Relaxed structures from a DFT study of these cases:
- a Ga vacancy with added H near the interface of SiO2 on the polar faces of GaN
- a Ga vacancy near the interface of SiO2 on the polar faces of GaN

They can include metastable forms and reference structures, such as a clean host or a free molecule. Learned potentials proposed many of the starting structures, and made any amorphous part.

A periodic cell (Ga78H7N75O73Si33, charge -1, net moment 1 μB), relaxed in HSE06:
266
Lattice="11.4786 0 0 -0.4415 11.4701 0 0.483 -0.349 25.1699" pbc="T T T"
N 2.295 8.863 0.431
N 8.451 7.221 0.505
N 4.586 11.127 0.604
N 9.372 4.198 0.694
N 6.24 4.893 0.738
N 3.214 5.745 0.708
N 0.108 6.493 0.711
N 5.404 8.024 0.684
N 1.88 0.474 0.844
N 0.998 3.481 0.845
N 10.701 9.578 0.82
N 7.712 10.366 0.842
N 10.303 1.204 0.904
N 7.189 1.939 0.893
N 4.1 2.733 0.957
Ga 4.063 9.361 1.218
Ga 8.005 5.448 1.261
Ga 1.87 7.075 1.26
Ga 10.247 7.751 1.255
Ga 7.189 8.561 1.326
Ga 1.019 10.102 1.318
Ga 6.75 0.129 1.388
Ga 3.709 0.896 1.356
Ga 8.966 2.448 1.438
Ga 2.752 4.005 1.43
Ga 11.112 4.753 1.364
Ga 4.988 6.214 1.367
Ga 0.554 1.716 1.501
Ga 5.868 3.197 1.519
Ga 9.446 10.903 1.492
N 8.048 5.508 3.243
N 1.88 7.059 3.232
N 10.236 7.788 3.236
N 4.075 9.331 3.205
N 6.74 0.134 3.336
N 3.664 0.904 3.323
N 11.132 4.736 3.315
N 4.971 6.267 3.301
N 7.176 8.548 3.27
N 1.007 10.083 3.27
N 0.569 1.689 3.415
N 8.938 2.452 3.384
N 5.854 3.201 3.426
N 2.751 3.986 3.356
N 9.405 10.859 3.408
Ga 3.194 5.781 3.931
Ga 0.105 6.536 3.904
Ga 8.493 7.272 3.933
Ga 5.395 8.065 3.914
Ga 2.333 8.826 3.926
Ga 10.728 9.552 3.946
Ga 1.899 0.387 3.966
Ga 10.274 1.182 4.025
Ga 7.176 1.913 4.01
Ga 4.07 2.692 4.003
Ga 0.986 3.486 3.997
Ga 9.36 4.253 3.966
Ga 6.305 5.006 3.967
Ga 7.622 10.329 3.965
Ga 4.53 11.092 3.958
N 1.881 0.389 5.909
N 7.159 1.928 5.938
N 4.063 2.708 5.945
N 0.981 3.471 5.922
N 9.353 4.255 5.911
N 6.295 5.009 5.904
N 3.201 5.769 5.865
N 0.105 6.53 5.868
N 8.487 7.284 5.888
N 5.405 8.062 5.875
N 2.328 8.83 5.866
N 10.727 9.563 5.89
N 7.62 10.332 5.908
N 4.534 11.105 5.898
N 10.269 1.171 5.963
Ga 8.923 2.46 6.54
Ga 11.132 4.741 6.531
Ga 4.963 6.289 6.507
Ga 1.889 7.049 6.497
Ga 10.25 7.799 6.54
Ga 7.162 8.556 6.541
Ga 9.397 10.824 6.544
Ga 6.736 0.136 6.561
Ga 3.642 0.899 6.556
Ga 0.581 1.677 6.564
Ga 5.843 3.23 6.559
Ga 2.735 4.006 6.558
Ga 8.033 5.52 6.595
Ga 4.088 9.326 6.61
Ga 1.003 10.082 6.57
N 4.911 6.031 8.427
N 1.9 7.047 8.417
N 6.752 0.146 8.506
N 3.623 0.935 8.496
N 0.585 1.671 8.512
N 8.906 2.458 8.462
N 5.833 3.236 8.504
N 2.692 4.017 8.496
N 11.122 4.72 8.469
N 10.23 7.799 8.49
N 7.233 8.577 8.493
N 4.046 9.38 8.491
N 0.971 10.096 8.53
N 9.409 10.813 8.486
N 8.016 5.516 8.558
H 6.286 8.381 8.834
Ga 10.251 1.17 9.011
Ga 0.138 6.53 8.999
Ga 7.148 1.941 9.131
Ga 4.032 2.74 9.065
Ga 9.359 4.224 9.131
Ga 2.353 8.814 9.1
Ga 4.519 11.102 9.087
Ga 1.895 0.387 9.198
Ga 0.955 3.458 9.183
Ga 3.158 5.788 9.206
Ga 8.485 7.281 9.229
Ga 10.729 9.547 9.203
Ga 7.652 10.361 9.175
Ga 6.281 4.977 9.293
N 10.222 1.171 10.887
N 0.217 6.514 10.863
N 3.98 2.75 10.951
N 2.38 8.789 11.04
N 7.121 1.942 11.075
N 9.349 4.204 11.064
N 3.23 5.758 11.117
N 7.734 10.352 11.109
N 4.535 11.125 11.068
N 0.887 3.42 11.197
N 8.514 7.267 11.194
N 10.795 9.486 11.24
N 1.918 0.394 11.255
N 6.218 4.94 11.276
Ga 4.199 9.247 11.329
N 5.51 8.022 11.528
Ga 11.099 4.839 11.599
Ga 6.777 0.131 11.678
Ga 3.745 1.006 11.666
Ga 0.429 1.56 11.679
Ga 8.914 2.409 11.654
Ga 5.715 3.105 11.732
Ga 10.35 7.601 11.655
Ga 9.527 10.892 11.678
Ga 2.71 3.994 11.793
Ga 8.018 5.45 11.786
Ga 1.904 7.017 11.763
Ga 7.245 8.61 11.945
Ga 1.13 10.01 11.886
Ga 4.924 6.291 12.02
O 10.649 6.02 13.067
O 10.943 0.331 13.18
O 4.899 2.072 13.21
H 2.667 3.921 13.323
H 1.666 6.96 13.277
O 6.698 -0.121 13.436
O 8.995 2.06 13.43
O 8.208 5.296 13.576
O 1.495 9.757 13.646
O 7.581 9.034 13.707
O 4.754 6.202 13.864
Si 9.843 0.973 14.252
Si 9.625 5.578 14.256
Si 7.123 10.415 14.407
Si 4.97 2.433 14.807
O 8.498 11.224 14.819
O 6.093 3.615 14.909
O 3.188 8.057 14.917
Si 2.4 9.467 14.927
O 10.159 4.28 15.033
O 3.546 10.622 14.987
Si 3.912 6.633 15.156
O 3.529 2.949 15.33
O 9.622 6.835 15.282
O 2.748 5.508 15.415
O 10.619 1.701 15.467
O 5.405 1.196 15.741
O 0.993 3.491 15.746
O 6.123 10.26 15.694
Si 10.905 3.211 15.972
Si 2.499 4.017 15.967
Si 4.75 11.074 15.97
O 7.374 5.833 16.054
Si 6.793 4.304 16.19
O 1.523 9.526 16.28
Si 8.524 6.933 16.447
O 4.772 6.76 16.577
O 7.922 3.296 16.744
O 8.185 8.504 16.691
O 10.496 9.852 16.868
O 5.645 4.427 17.332
O 10.363 3.322 17.514
Si 0.498 9.568 17.493
Si 9.021 9.636 17.503
O 4.274 10.797 17.495
O 2.671 4.057 17.554
O 8.115 10.96 17.713
Si 5.279 5.914 17.879
O 9.121 6.446 17.872
Si 8.833 3.191 18.082
O 0.532 8.153 18.306
O 0.92 10.775 18.51
O 6.611 6.412 18.712
O 8.573 1.809 18.86
Si 2.764 4.841 18.939
Si 4.892 -0.19 19.023
Si 8.018 0.304 19.019
O 4.083 5.786 18.955
O 9.379 9.182 19.023
O 8.378 4.352 19.129
Si 8.147 5.958 19.072
O 6.431 0.258 19.186
O 1.473 5.784 19.195
O 4.006 1.149 19.276
Si 1.003 7.28 19.588
Si 1.204 -0.16 20.036
O 2.893 3.642 19.995
O 4.027 10.038 20.005
O 2.283 8.021 20.235
O 1.66 1.374 20.267
Si 3.134 2.081 20.283
Si 9.447 10.095 20.362
O 8.163 11.067 20.361
O 8.615 6.625 20.458
O 10.704 11.098 20.46
O 11.248 7.114 20.649
Si 2.873 9.357 20.931
O 1.674 10.433 21.032
Si 9.788 7.359 21.296
O 9.519 8.946 21.479
O 3.965 2.171 21.661
O 5.353 0.037 22.35
O 3.24 8.923 22.459
Si 4.832 1.473 22.807
O 9.66 6.761 22.822
O 5.729 8.962 23.409
O 4.926 4.494 23.492
O 11.056 4.603 23.537
O 1.128 7.651 23.511
O 9.79 2.241 23.608
O 6.034 2.251 23.568
O 8.361 4.414 23.627
O 2.332 5.054 23.553
O 1.118 1.185 23.733
O 6.977 6.574 23.652
O 7.784 -0.243 23.811
O 4.277 6.92 23.802
O 8.318 8.647 23.822
Si 2.293 8.704 23.779
Ga 5.6 10.698 23.794
O 9.903 10.663 23.831
O 3.693 1.041 23.946
Ga 0.765 5.901 23.926
Si 8.528 7.064 23.938
O 1.656 10.206 23.864
Si 9.79 3.777 24.043
Ga 6.601 4.012 23.962
Ga 10.852 0.901 24.104
Si 3.779 5.393 24.085
Si 5.737 7.564 24.089
Si 8.441 10.176 24.249
Si 2.311 0.282 24.259
H 7.645 1.555 25.04
H 1.487 3.074 24.994
H 11.128 9.35 24.976
H 4.662 2.4 25.113

A periodic cell (Ga78H7N75O73Si33, charge -2), relaxed in HSE06:
266
Lattice="11.4786 0 0 -0.4415 11.4701 0 0.483 -0.349 25.1699" pbc="T T T"
N 2.304 8.876 0.424
N 8.462 7.235 0.501
N 4.599 11.142 0.597
N 9.386 4.209 0.686
N 6.253 4.905 0.725
N 3.227 5.757 0.699
N 0.119 6.503 0.709
N 5.416 8.041 0.676
N 1.894 0.486 0.841
N 1.012 3.494 0.842
N 10.714 9.592 0.816
N 7.726 10.381 0.835
N 10.318 1.216 0.899
N 7.204 1.952 0.884
N 4.115 2.747 0.949
Ga 4.077 9.375 1.22
Ga 8.018 5.459 1.263
Ga 1.884 7.086 1.261
Ga 10.26 7.764 1.258
Ga 7.201 8.575 1.329
Ga 1.032 10.115 1.323
Ga 6.764 0.143 1.389
Ga 3.724 0.911 1.358
Ga 8.981 2.46 1.439
Ga 2.768 4.019 1.431
Ga 11.125 4.764 1.368
Ga 5.003 6.228 1.363
Ga 0.568 1.73 1.504
Ga 5.884 3.212 1.517
Ga 9.459 10.916 1.495
N 8.068 5.521 3.235
N 1.9 7.074 3.222
N 10.255 7.803 3.231
N 4.094 9.346 3.196
N 6.76 0.15 3.33
N 3.683 0.919 3.318
N 11.15 4.749 3.313
N 4.993 6.281 3.286
N 7.194 8.562 3.265
N 1.023 10.099 3.268
N 0.587 1.705 3.413
N 8.959 2.465 3.378
N 5.877 3.217 3.417
N 2.771 4.003 3.351
N 9.423 10.874 3.406
Ga 3.222 5.8 3.939
Ga 0.126 6.552 3.905
Ga 8.51 7.285 3.935
Ga 5.412 8.074 3.926
Ga 2.354 8.841 3.926
Ga 1.919 0.404 3.97
Ga 10.293 1.196 4.031
Ga 7.196 1.93 4.015
Ga 4.094 2.711 4.003
Ga 1.009 3.502 4.003
Ga 9.377 4.266 3.97
Ga 6.322 5.024 3.978
Ga 10.745 9.567 3.951
Ga 7.639 10.342 3.972
Ga 4.55 11.105 3.959
N 1.904 0.409 5.909
N 7.19 1.942 5.937
N 4.094 2.729 5.934
N 1.007 3.488 5.924
N 9.378 4.264 5.908
N 6.326 5.024 5.896
N 3.229 5.795 5.854
N 0.128 6.55 5.859
N 8.511 7.297 5.882
N 5.425 8.075 5.865
N 2.351 8.849 5.856
N 10.747 9.581 5.89
N 7.644 10.344 5.909
N 4.559 11.125 5.89
N 10.295 1.185 5.965
Ga 3.673 0.923 6.549
Ga 11.153 4.763 6.524
Ga 1.921 7.064 6.497
Ga 10.27 7.813 6.541
Ga 7.173 8.561 6.542
Ga 6.761 0.151 6.565
Ga 0.603 1.696 6.572
Ga 8.949 2.472 6.553
Ga 5.875 3.255 6.572
Ga 2.775 4.04 6.555
Ga 8.054 5.532 6.601
Ga 4.992 6.294 6.611
Ga 4.12 9.336 6.611
Ga 1.03 10.096 6.566
Ga 9.415 10.841 6.555
N 1.927 7.069 8.41
N 6.782 0.159 8.504
N 3.651 0.978 8.481
N 0.606 1.691 8.53
N 8.945 2.46 8.478
N 5.883 3.229 8.505
N 2.727 4.051 8.477
N 11.138 4.749 8.455
N 4.991 6.191 8.464
N 10.254 7.816 8.486
N 7.253 8.581 8.489
N 4.044 9.448 8.478
N 0.988 10.117 8.518
N 9.42 10.831 8.495
N 8.052 5.519 8.556
H 6.313 8.309 8.804
Ga 10.273 1.174 9.045
Ga 4.069 2.787 9.044
Ga 0.176 6.553 8.993
Ga 7.176 1.954 9.139
Ga 1.004 3.519 9.122
Ga 9.38 4.234 9.136
Ga 2.38 8.831 9.087
Ga 4.541 11.144 9.079
Ga 1.943 0.398 9.163
Ga 6.239 5.051 9.233
Ga 3.298 5.85 9.158
Ga 8.503 7.285 9.218
Ga 10.747 9.567 9.194
Ga 7.657 10.357 9.181
N 10.291 1.177 10.949
N 4.016 2.778 10.933
N 0.232 6.54 10.863
N 2.401 8.819 11.029
N 7.16 1.947 11.089
N 0.948 3.501 11.126
N 9.382 4.2 11.073
N 3.266 5.795 11.094
N 7.75 10.365 11.11
N 4.558 11.153 11.051
N 8.534 7.281 11.197
N 10.816 9.503 11.203
N 1.964 0.417 11.25
N 6.238 4.964 11.266
Ga 4.223 9.275 11.315
Ga 0.547 1.67 11.461
Ga 11.124 4.865 11.59
Ga 10.368 7.64 11.616
N 5.523 8.063 11.604
Ga 6.795 0.137 11.686
Ga 3.795 1.042 11.674
Ga 8.95 2.409 11.696
Ga 5.753 3.135 11.695
Ga 1.937 7.037 11.741
Ga 9.532 10.874 11.733
Ga 2.764 4.046 11.757
Ga 8.034 5.456 11.768
Ga 1.133 10.024 11.866
Ga 4.946 6.313 12.009
Ga 7.266 8.632 11.965
O 10.699 5.965 13.096
O 4.884 2.047 13.189
O 10.699 0.005 13.335
H 2.672 3.925 13.286
H 1.702 6.96 13.255
O 6.628 -0.178 13.433
O 8.962 1.991 13.457
O 8.225 5.279 13.561
O 1.443 9.702 13.627
O 7.619 9.063 13.73
O 4.729 6.197 13.868
Si 9.731 0.865 14.318
Si 9.643 5.534 14.25
Si 7.039 10.39 14.446
Si 4.945 2.394 14.786
O 6.075 3.57 14.902
Si 2.331 9.435 14.92
O 8.718 -0.183 15.032
O 10.125 4.224 15.048
O 3.152 8.042 14.959
O 3.435 10.628 14.998
Si 3.882 6.612 15.156
O 3.507 2.92 15.312
O 9.619 6.784 15.291
O 2.72 5.479 15.417
O 10.601 1.632 15.461
O 5.366 1.154 15.727
O 0.968 3.442 15.743
O 5.982 10.154 15.678
Si 10.879 3.14 15.96
Si 2.472 3.981 15.952
O 7.353 5.785 16.05
Si 4.662 11.039 15.964
Si 6.771 4.257 16.184
O 1.437 9.489 16.264
Si 8.506 6.884 16.437
O 4.743 6.721 16.586
O 7.893 3.248 16.749
O 8.143 8.45 16.685
O 10.426 9.846 16.886
O 5.621 4.383 17.325
O 10.34 3.252 17.512
O 2.651 4.014 17.542
Si 0.434 9.558 17.488
Si 8.948 9.598 17.503
O 4.205 10.788 17.5
O 8.012 10.894 17.74
Si 5.255 5.867 17.877
O 9.097 6.405 17.87
Si 8.812 3.138 18.08
O 0.48 8.152 18.319
O 0.877 10.77 18.495
O 6.588 6.357 18.718
O 8.539 1.76 18.866
Si 2.727 4.808 18.922
Si 4.831 -0.195 19.022
Si 7.954 0.267 19.036
O 4.061 5.731 18.958
O 9.311 9.139 19.022
O 8.367 4.306 19.128
Si 8.128 5.911 19.07
O 6.367 0.254 19.206
O 1.442 5.769 19.15
O 3.945 1.144 19.268
Si 0.975 7.257 19.574
Si 1.151 -0.19 20.029
O 2.811 3.619 19.995
O 3.967 10.037 20.007
O 2.266 7.98 20.224
O 1.621 1.334 20.301
Si 3.083 2.064 20.291
Si 9.394 10.061 20.352
O 8.102 11.023 20.376
O 10.642 11.08 20.426
O 8.601 6.582 20.456
O 11.231 7.076 20.646
Si 2.826 9.327 20.924
O 1.594 10.368 21.017
Si 9.771 7.328 21.289
O 9.503 8.916 21.469
O 3.949 2.167 21.648
O 5.354 0.043 22.344
O 3.222 8.911 22.446
Si 4.833 1.481 22.794
O 9.653 6.752 22.821
O 5.73 8.975 23.396
O 6.04 2.264 23.539
O 4.933 4.506 23.481
O 11.066 4.613 23.527
O 2.342 5.074 23.542
O 1.118 7.667 23.518
O 9.809 2.251 23.598
O 8.368 4.411 23.614
O 6.984 6.588 23.648
O 1.13 1.195 23.727
O 7.794 -0.234 23.798
O 4.288 6.932 23.795
Si 2.292 8.712 23.782
O 8.328 8.66 23.815
Ga 5.609 10.712 23.791
O 9.913 10.675 23.818
O 3.702 1.056 23.94
Ga 0.772 5.911 23.93
Si 8.533 7.078 23.941
O 1.672 10.222 23.855
Si 9.8 3.786 24.038
Ga 6.608 4.021 23.957
Ga 10.866 0.911 24.106
Si 3.789 5.406 24.081
Si 5.745 7.58 24.085
Si 8.452 10.189 24.245
Si 2.323 0.295 24.261
H 7.664 1.565 25.031
H 1.499 3.087 24.991
H 11.142 9.363 24.972
H 4.672 2.412 25.106

A periodic cell (Ga78H7N75O73Si33, charge -2), relaxed in HSE06:
266
Lattice="11.4786 0 0 -0.4415 11.4701 0 0.483 -0.349 25.1699" pbc="T T T"
N 2.298 8.891 0.426
N 8.46 7.251 0.499
N 4.596 11.156 0.591
N 9.381 4.227 0.688
N 6.249 4.924 0.727
N 3.223 5.775 0.705
N 0.115 6.52 0.712
N 5.413 8.056 0.676
N 1.89 0.504 0.841
N 1.01 3.514 0.844
N 10.712 9.61 0.812
N 7.724 10.395 0.824
N 10.315 1.234 0.895
N 7.2 1.971 0.879
N 4.112 2.767 0.95
Ga 4.073 9.392 1.216
Ga 8.014 5.478 1.262
Ga 1.878 7.103 1.263
Ga 10.257 7.783 1.256
Ga 7.2 8.592 1.325
Ga 1.027 10.133 1.324
Ga 6.763 0.16 1.377
Ga 3.723 0.929 1.35
Ga 8.977 2.477 1.435
Ga 2.765 4.039 1.436
Ga 11.121 4.782 1.369
Ga 4.999 6.246 1.366
Ga 0.564 1.75 1.498
Ga 5.882 3.23 1.516
Ga 9.456 10.933 1.487
N 8.062 5.543 3.236
N 1.896 7.093 3.227
N 10.252 7.826 3.228
N 4.09 9.367 3.194
N 6.755 0.174 3.318
N 3.681 0.942 3.312
N 11.146 4.773 3.315
N 4.989 6.305 3.293
N 7.193 8.585 3.258
N 1.02 10.12 3.27
N 0.585 1.73 3.408
N 8.954 2.489 3.374
N 5.874 3.241 3.418
N 2.769 4.028 3.359
N 9.42 10.896 3.397
Ga 3.217 5.826 3.941
Ga 0.119 6.577 3.907
Ga 8.508 7.31 3.938
Ga 5.415 8.104 3.924
Ga 2.351 8.861 3.926
Ga 1.916 0.428 3.96
Ga 10.289 1.219 4.022
Ga 7.194 1.949 4.009
Ga 4.093 2.73 3.998
Ga 1.002 3.525 4.001
Ga 9.373 4.29 3.968
Ga 6.319 5.048 3.975
Ga 10.737 9.589 3.953
Ga 7.635 10.366 3.965
Ga 4.548 11.127 3.953
N 1.904 0.438 5.897
N 7.185 1.974 5.932
N 4.095 2.751 5.931
N 1.006 3.518 5.925
N 9.375 4.294 5.908
N 6.312 5.056 5.908
N 3.233 5.825 5.872
N 0.127 6.579 5.862
N 8.513 7.318 5.873
N 5.427 8.108 5.863
N 2.346 8.867 5.858
N 10.737 9.607 5.892
N 7.633 10.385 5.886
N 4.555 11.147 5.885
N 10.292 1.219 5.951
Ga 3.671 0.942 6.543
Ga 8.948 2.5 6.547
Ga 2.774 4.056 6.539
Ga 11.151 4.797 6.526
Ga 4.997 6.345 6.543
Ga 1.904 7.091 6.512
Ga 1.026 10.126 6.548
Ga 9.395 10.875 6.546
Ga 6.759 0.176 6.562
Ga 0.598 1.718 6.561
Ga 5.875 3.274 6.563
Ga 8.057 5.568 6.597
Ga 10.261 7.839 6.557
Ga 7.187 8.604 6.604
Ga 4.117 9.364 6.61
N 1.915 7.085 8.438
N 6.77 0.202 8.498
N 3.66 0.998 8.476
N 0.617 1.728 8.515
N 8.94 2.505 8.469
N 5.877 3.294 8.505
N 2.763 4.092 8.464
N 11.151 4.784 8.459
N 4.995 6.271 8.49
N 10.285 7.84 8.509
N 7.286 8.628 8.461
N 4.014 9.451 8.478
N 0.991 10.159 8.494
N 9.415 10.907 8.476
N 8.05 5.553 8.553
H 5.242 7.221 8.799
Ga 10.272 1.223 9.037
Ga 4.077 2.796 9.048
Ga 0.162 6.572 9.048
Ga 7.179 1.982 9.14
Ga 1.019 3.546 9.104
Ga 9.39 4.272 9.134
Ga 2.347 8.868 9.095
Ga 10.731 9.645 9.123
Ga 7.631 10.329 9.146
Ga 4.549 11.143 9.074
Ga 1.948 0.429 9.153
Ga 3.229 5.856 9.19
Ga 8.438 7.369 9.171
Ga 6.296 5.049 9.271
N 10.295 1.231 10.944
N 4.031 2.807 10.931
N 0.169 6.569 10.961
N 2.376 8.839 11.034
N 4.554 11.17 11.046
N 7.165 1.979 11.094
N 0.978 3.518 11.073
N 9.391 4.227 11.054
N 3.249 5.824 11.105
N 10.819 9.614 11.124
N 7.74 10.395 11.093
N 1.974 0.447 11.246
N 8.513 7.325 11.188
N 6.257 5 11.284
Ga 4.203 9.297 11.319
Ga 0.56 1.704 11.433
Ga 10.316 7.811 11.402
Ga 11.14 4.827 11.647
N 5.49 8.074 11.612
Ga 6.795 0.159 11.677
Ga 3.804 1.068 11.676
Ga 8.957 2.448 11.711
Ga 5.762 3.158 11.711
Ga 9.507 10.931 11.7
Ga 2.761 4.059 11.759
Ga 8.079 5.492 11.776
Ga 1.912 7.069 11.789
Ga 7.236 8.668 11.943
Ga 1.125 10.067 11.864
Ga 4.935 6.331 12.042
O 4.877 2.058 13.185
O 10.685 -0.029 13.319
H 2.676 3.934 13.283
H 1.733 6.97 13.301
O 6.619 -0.143 13.427
O 11.064 5.337 13.381
O 9.016 2.006 13.468
O 8.393 5.248 13.53
O 1.423 9.677 13.616
O 7.58 9.078 13.713
O 4.719 6.159 13.883
Si 9.749 0.845 14.321
Si 9.781 5.326 14.327
Si 7.02 10.407 14.436
Si 4.925 2.39 14.789
O 6.096 3.524 14.918
Si 2.32 9.408 14.907
O 8.704 -0.179 15.026
O 3.162 8.026 14.96
O 3.418 10.608 14.969
Si 3.874 6.587 15.173
O 3.474 2.924 15.277
O 9.73 6.674 15.272
O 9.913 4.096 15.357
O 2.696 5.471 15.435
O 10.651 1.546 15.481
O 5.312 1.142 15.731
O 5.965 10.162 15.669
O 0.918 3.445 15.813
Si 2.44 3.968 15.957
O 7.424 5.69 16.04
Si 4.629 11.024 15.954
Si 10.856 3.03 16.082
Si 6.806 4.181 16.214
O 1.435 9.456 16.255
Si 8.598 6.782 16.406
O 4.752 6.689 16.59
O 8.211 8.352 16.645
O 7.853 3.126 16.84
O 10.433 9.817 16.895
O 5.63 4.349 17.323
O 2.693 3.971 17.538
Si 0.443 9.531 17.487
Si 8.956 9.52 17.493
O 4.152 10.755 17.482
O 10.341 3.035 17.646
O 8.002 10.804 17.747
Si 5.274 5.83 17.876
O 9.142 6.317 17.867
Si 8.788 3.025 18.159
O 0.496 8.134 18.334
O 0.893 10.751 18.483
O 6.618 6.311 18.704
Si 2.743 4.773 18.913
Si 4.789 -0.241 19.007
O 8.478 1.663 18.959
O 4.082 5.69 18.964
O 9.314 9.053 19.013
Si 7.922 0.157 19.052
O 1.456 5.735 19.11
Si 8.155 5.85 19.063
O 6.336 0.142 19.198
O 8.374 4.242 19.165
O 3.941 1.12 19.262
Si 0.983 7.209 19.569
Si 1.13 -0.229 20.018
O 2.787 3.585 19.99
O 3.907 10.006 19.998
O 2.27 7.912 20.248
O 1.625 1.281 20.322
Si 3.076 2.034 20.289
Si 9.393 9.992 20.333
O 8.063 10.894 20.386
O 10.606 11.058 20.369
O 8.617 6.535 20.45
O 11.246 6.998 20.643
Si 2.788 9.284 20.927
O 1.525 10.288 21.012
Si 9.789 7.274 21.282
O 9.558 8.867 21.461
O 3.948 2.162 21.64
O 5.345 0.046 22.344
O 3.208 8.907 22.453
Si 4.831 1.488 22.791
O 9.653 6.731 22.826
O 5.733 8.983 23.393
O 6.04 2.272 23.534
O 4.922 4.507 23.492
O 11.07 4.614 23.533
O 2.336 5.093 23.548
O 1.098 7.685 23.53
O 9.8 2.262 23.601
O 8.363 4.418 23.618
O 6.985 6.599 23.65
O 1.128 1.214 23.728
O 7.794 -0.223 23.791
O 4.29 6.94 23.797
Si 2.277 8.726 23.788
O 8.341 8.671 23.797
Ga 5.61 10.719 23.785
O 9.914 10.69 23.81
O 3.7 1.075 23.944
Ga 0.764 5.926 23.932
Si 8.536 7.088 23.937
O 1.67 10.241 23.855
Si 9.796 3.797 24.039
Ga 6.603 4.03 23.956
Ga 10.863 0.926 24.101
Si 3.784 5.418 24.086
Si 5.745 7.59 24.084
Si 8.454 10.2 24.233
Si 2.32 0.314 24.26
H 7.659 1.588 25.025
H 1.5 3.112 24.993
H 11.141 9.378 24.968
H 4.665 2.437 25.107
